* LiScAuIn (F-43m): DFT-PBEsol (remark: doubtful: the gap is so narrow that the bands may be inverted) average electron effective mass 0.71 m_0
* ordered GeS₀.₁₂₅Se₀.₇₅Te₀.₁₂₅ (Cmmm): DFT-PBEsol polycrystalline shear modulus in the Voigt-Reuss-Hill approximation 47.48 GPa, E_Hill 114.5 GPa, Poisson's ratio (Voigt–Reuss–Hill average) 0.206, longitudinal wave velocity of the polycrystalline aggregate 4.699 km/s, vt (polycrystal) 2.859 km/s, θD from elastic constants 337.1 K
* Ti3MoRu4 (Pmmm): DFT-r2SCAN mean atomic volume 14 Å³/atom
* ordered Pt₅Si₀.₅Ge₀.₅ (P1̄): DFT-r2SCAN (remark: without LO-TO splitting) highest phonon wavenumber at q = 0 (without LO–TO splitting) 416 1/cm
* ordered Sn₀.₅Ge₀.₅Se₀.₅Te₀.₅ (P4mm), at p = 4.5 GPa: DFT-PBEsol lowest optical phonon frequency at Γ (imaginary shown as negative) 38.21 1/cm
* CaMg₂N₂ (calcium magnesium nitride) (P3̄m1), under uniaxial strain of -1.5% in the [0001] direction: DFT-PBEsol mean atomic volume 13 Å³/atom
* inverse perovskite Ca₃SnO, -0.75% (111) biaxial strain: vdW-DF2 E(ε) − E(0) 1.160 meV atom⁻¹, average in-plane normal stress (+ tensile, − compressive) -0.997 GPa
* BiSbSTeSe (Cm), +2% biaxial strain parallel to (100), zero out-of-plane strain: HSE06+D3(BJ) theoretical energy gap 0.7 eV
* WTi₃SSe₇ (P3m1): r2SCAN+D3(BJ) ΔHf -1.1 eV atom⁻¹
* Sr₂LuAsO₆ (Fm3̄m): DFT-PBEsol polycrystalline shear modulus in the Voigt-Reuss-Hill approximation 90.88 GPa, E_Hill 229.5 GPa, second-order elastic constant C11 320.5 GPa, second-order elastic constant C12 81.81 GPa, second-order elastic constant C44 75.65 GPa, highest zone-center phonon frequency of the computed cell 803.7 1/cm
* ordered Zr₀.₅Ti₀.₅Zn₂ (F4̄3m), +2.25% (001) biaxial strain: PBEsol+DMFT largest screened d-shell local moment in the paramagnetic phase 1.160 μB, max. instantaneous d moment 1.990 μB, effective mass enhancement 1.710
* ClF (chlorine monofluoride) (P2₁/c), at p = 6 GPa: HSE06+D3 (remark: without LO-TO splitting) highest phonon wavenumber at q = 0 (without LO–TO splitting) 774 1/cm
* ordered In₀.₅Ga₀.₅AsO₄ (C2): mTASK theoretical energy gap 5.2 eV
* TiNi₂Al (Fm3̄m): DFT-HSE06 lowest optical phonon frequency at Γ (imaginary shown as negative) 75.56 1/cm
* MoW2N6 (C222), at 1.5 GPa: PET-OMat-S (machine-learned potential) mean atomic volume 21 Å³/atom
* CaSiGeO5 (C2/c): DFT-PBEsol vt (polycrystal) 3.784 km/s, θD from elastic constants 569.6 K
* MoW₂ (Cmme): HSE03+SOC theoretical energy gap 0.0 eV
* SrZrAu2 (P4/mmm): DFT-r2SCAN bulk resistivity × MFP, basal plane 10.43 10⁻¹⁶ Ω m², ρλ figure of merit for c-axis transport 47.11 10⁻¹⁶ Ω m²
* Sr₂SiF₈ (C2/m): r2SCAN+D3(BJ) theoretical energy gap 7.6 eV
* Ti₂W₃ (R3̄m): DFT-PBEsol ρλ figure of merit for c-axis transport 7.687 10⁻¹⁶ Ω m²
* BaTaNbO6 (Cm), +1.5% uniaxial strain along [001]: RS-DDH theoretical direct band gap 6.197 eV
* ZrAuGe₂ (P4/mmm): PET-OMAD-S (machine-learned potential) second-order elastic constant C44 49.28 GPa, Poisson's ratio (Voigt–Reuss–Hill average) 0.381
* Cs2NaAlCl6 (Fm-3m): M08-SO theoretical energy gap 8.1 eV
* BaSr3I4Br4 (Pm): DFT-r2SCAN mean atomic volume 35 Å³/atom
* Cu5AuAs2 (I4/mmm): DFT-r2SCAN (remark: doubtful) orientationally averaged effective hole mass (harmonic average) 0.610 m_0
* LaNiAs (P63/mmc): DFT-PBEsol mass density 7.593 g cm⁻³, mean nearest-neighbour (NN) spacing 2.627 Å, a 4.118 Å, c lattice constant 8.116 Å, ⟨dNN⟩ (As site, 3-fold coordination) 2.378 Å
* V2CGe (P63/mmc), +3.38% shear strain between [1-100] and [11-20]: DFT-HSE06 theoretical energy gap 0.0 eV; vs lab value: unstrained V2CGe (MAX phase, P63/mmc): band gap = 0 eV (a metal, no gap)
* ZrAuAl (F-43m), -1% biaxial strain in the (001) plane: WC E(ε) − E(0) 2.622 meV atom⁻¹, average in-plane normal stress (+ tensile, − compressive) -1.933 GPa
* Ni4MgIn5Sn2 (P-42m): PET-OMat-S (machine-learned potential) vt (polycrystal) 2.078 km/s, θD from elastic constants 254.9 K
* VCuAu2 (I-4m2): HSE12s (remark: not the ground state) magnetization M 0.9 μ_B/atom
* Cu₂In (Cmcm), at p = 2 GPa: DFT-r2SCAN D(E) averaged from about 0.2 eV below to about 0.2 eV above EF 0.267 states/eV per atom
* SrVNO₂ (P4mm): DFT-r2SCAN mean atomic volume 13 Å³/atom